Computed values

[rev-vdW-DF2] cyclo[CH2CH2CH2CHCHCH]* on Ir(211): net Bader charge of the adsorbate = -0.04 e, work-function difference between the surface with and without the adsorbate, one adsorbate per 1.09 nm² = -0.89 eV, top harmonic vibrational frequency of the adsorbed species = 3063 cm^-1
[rev-vdW-DF2] NH3 adsorbed on the Mo(110) surface at an ethylbenzene precoverage of 1.7 nm⁻², 1.75 nm² cell, PhEt: ethylbenzene (remark: the search may have missed a lower arrangement of the layer): net Bader charge of the adsorbate = 0.02 e, change in surface work function after adsorption = -0.23 eV, top harmonic vibrational frequency of the adsorbed species = 3420 cm^-1
[r²SCAN+rVV10] HfCl4 on Si(111) terminated by one H atom per surface Si atom, 0.87 intact molecules per nm²: net Bader charge of the adsorbate = -0.03 e, adsorption-induced change in vacuum level, ΔE_vac = 0.29 eV
[r²SCAN+rVV10] tBuCOOH adsorbed on bare β-Mo2N(001), 0.69 intact molecules per nm² (remark: the surface is metastable, as it has a lower form): net Bader charge of the adsorbate = -1.03 e, Φ(with adsorbate) − Φ(without adsorbate) = -0.11 eV